alpha-Ga2O3 (space group R-3c), Mg on Ga's site
functional: DD-RSH-CAM
remark: a charge may not be stable; the host's gap may be too wide; this method missed its lab check
transition level above valence band (0/-1): 1.76 eV
transition level below conduction band (0/-1): 4.15 eV
experimental value: Ga2O3 (β, C2/m): defect level above the valence band = 1.05 eV (for Mg, acceptor, peak specific to Mg doping, approximate, PICTS)

MgO (space group Fm-3m), Os on Mg's site, in its lowest form at each charge
functional: DFT (r2SCAN)
remark: not checked against measurements
transition level above valence band (+2/+1): 1.82 eV
pressure coefficient of the transition level's height above the valence band (+2/+1): -18 meV/GPa
pressure coefficient of the transition level's depth below the conduction band (+2/+1): 79 meV/GPa